Computed values

1. Ca1 Mn1 Sb2 (P4/nmm): optB86b-vdW (remark: not the ground state) net magnetic moment 0.76 μB per atom
2. Pd1 S6 Ta2 (C2/m), C incorporated on the S sublattice (site 3 of 3), 1 in 18: DFT-LDA density of states within about 0.4 eV of the Fermi level 0.211 states/eV per atom
3. rock-salt thorium monocarbide (Fm-3m), P incorporated on the C sublattice, 1 in 16: HSE density of states within about 0.4 eV of the Fermi level 0.225 states/eV per atom
4. C4 Co1 Hg1 N4 Se4 (P1): r²SCAN largest spin moment on one atom 2.479 μB
5. Zn2HfO4 (Imma), neutral Zn vacancy (4-fold site), 28-atom cell, from the pure elements: MACE-MPA-0 (machine-learned potential) formation energy 4.80 eV
6. Rb8Na4BiAs3 (Imm2): r²SCAN volume 37.8 Å³ per atom
7. Cu1 Ni3 Rh1 Ta1 (R3m): r²SCAN volume 12.1 Å³ per atom
8. TlBr (P63/mmc), Pb substituting for Tl, 1 in 18: MACE-MPA-0 (machine-learned potential) substitution energy 0.48 eV
9. Mo1 N4 Sc3 (P2/c): GGA-PBEsol volume 10.6 Å³ per atom
10. Cd2 Hg4 Mg1 Te7 (P1), Al incorporated on the Hg sublattice (site 2 of 4), 1 in 8: rev-vdW-DF2 (remark: doubtful: it includes the strain energy of another functional's geometry) substitution energy -0.39 eV
11. Ti2Ir2CoCuAl2 (P-4m2), neutral Cu-on-Al antisite, 32-atom cell: r²SCAN density of states within about 0.4 eV of the Fermi level 0.473 states/eV per atom, spin polarisation near the Fermi level 30.35 %, net spin moment of the cell 4.385 μB, largest spin moment on one atom 1.436 μB
12. H1 I2 Sc1 (R3m): r²SCAN+D3(BJ) elastic constant C33 33.51 GPa, elastic constant C44 7.07 GPa, Poisson's ratio (Hill average) 0.263
13. Au1 P1 Sr1 (P-6m2): GGA-PBEsol density of states within about 0.2 eV of the Fermi level 0.286 states/eV per atom, mean Fermi velocity 4.100 10⁵ m/s, shear modulus (Hill average) 37.92 GPa, Young's modulus (Hill average) 97.03 GPa, elastic constant C11 153.5 GPa, elastic constant C12 71.95 GPa
14. Ba1 Pb1 S4 Sr1 (P2_1/m): r²SCAN formation energy -1.45 eV per atom
15. Ga1 Sb3 Te4 Y8 (R-3m), Pb incorporated on the Sb sublattice, 1 in 6: HSE density of states within about 0.4 eV of the Fermi level 0.232 states/eV per atom
16. Pt7 Rh3 (C2/m), (100) slab, 20.6 Å film: r²SCAN+SOC work function 4.89 eV